Simulation summary

Task: estimate the PBEsol result for MgZnSe2 [P3m1].
Answer: E_form -0.92 eV atom⁻¹

Q: What does PBEsol give for bismuth indate (BiInO3) [C2/m]?
A: The me* is 0.29 mₑ.

Q: What does LDA give for Mg2SiGeO6 [R3]?
A: The calculated minimum vertical band gap is 5.085 eV.

Q: What does PET-OMat-S (machine-learned potential) give for Ga2InBi3 [P-3m1] (remark: without LO-TO splitting)?
A: The highest Γ-point phonon frequency is 125 cm⁻¹.